Sr₂SnSbAs (P2₁/m)
functional: r2SCAN+rVV10
volume: 34.0 Å³/atom